We ran r2SCAN on a HfWO4(110) slab (I41md) (slab thickness = 9.6 Å) and found that its ionisation energy is 4.36 eV.

We ran r2SCAN on a TiRhAs(110) slab (F-43m) (slab thickness = 10.3 Å) and found that its ionisation energy is 4.15 eV.